* MgCd2Zn2O5 (I-4m2), point defect Hg_Zn, 1 in 10: DFT-PBEsol substitution energy 2.51 eV
* BaCu2Sb2Se6 (P-1), Bi substituting for Se (next to 1 Cu and 2 Sb), 1 in 18: optPBE-vdW (remark: doubtful: it includes the strain energy of another functional's geometry) substitution energy 1.05 eV